DFT results

Q: What does r2SCAN meta-GGA give for Y₃Zn₃Ge (#44)?
A: The energy of formation is -0.54 eV/atom.

Task: estimate the r2SCAN meta-GGA result for NbW3Mo4 (Pmmm).
Answer: energy of formation -0.06 eV/atom

Task: estimate the r2SCAN meta-GGA result for ZrRhPd (#8).
Answer: energy of formation -0.81 eV/atom

Q: What does r2SCAN meta-GGA give for Hf₃As (#15)?
A: The energy of formation is -0.72 eV/atom.

Q: What does r2SCAN meta-GGA give for ZrFeZn2 (Cmcm)?
A: The energy of formation is -0.10 eV/atom.

Task: estimate the r2SCAN meta-GGA result for Ti₃WMo₂B₄ (#38).
Answer: energy of formation -0.69 eV/atom

Task: estimate the r2SCAN+U+rVV10 result for C₂H₂₀CuLi₂N₆O₂₂P₆ (#2).
Answer: energy of formation -1.41 eV/atom

Task: estimate the r2SCAN meta-GGA result for TaNb₂Au (#99).
Answer: energy of formation -0.07 eV/atom

Task: estimate the r2SCAN meta-GGA result for TbReB₄ (#55).
Answer: energy of formation -0.65 eV/atom

Q: What does r2SCAN meta-GGA give for RhPdZnSn (F-43m)?
A: The energy of formation is -0.46 eV/atom.

Q: What does r2SCAN meta-GGA give for Ba₃Cu₂Sc₂O₅S₂ (#139)?
A: The energy of formation is -2.64 eV/atom.

Q: What does r2SCAN meta-GGA give for Li₂Mg₃TiO₆ (#12)?
A: The energy of formation is -2.90 eV/atom.

Q: What does r2SCAN+rVV10 give for Na₂PaU₂S₆ (#12)?
A: The energy of formation is -1.74 eV/atom.

Task: estimate the r2SCAN+rVV10 result for Ag3Sn2GeTe6 (C2/m).
Answer: energy of formation -0.15 eV/atom

Task: estimate the r2SCAN meta-GGA result for K3WN3 (Cmcm).
Answer: energy of formation -0.59 eV/atom

Q: What does r2SCAN meta-GGA give for Ca₃Mg₄ (#176)?
A: The energy of formation is -0.01 eV/atom.